Compound & Space group & System & Method & Remark & Result \\
\hline
zinc-blende SiGe & F-43m & Zn on Si's site, an ordered alloy, in its lowest form at each charge & HSE06 hybrid DFT & not checked against measurements & (-/2-) double acceptor level above the valence band 0.40 eV; pressure dependence of the (-1/-2) level above EV, d(ET − EV)/dP 0 meV/GPa; pressure coefficient of the energy separation from the (-1/-2) level up to the CBM -18 meV/GPa \\
Ge-for-N substitution in a suspended h-BN monolayer & - & - & HSE06 hybrid DFT & such values missed their lab check & (+/0) donor level above the valence band 0.78 eV; (+1/0) transition level referenced to vacuum -5.79 eV; (0/-) acceptor level above the valence band 3.23 eV; (0/-1) transition level referenced to vacuum -3.33 eV \\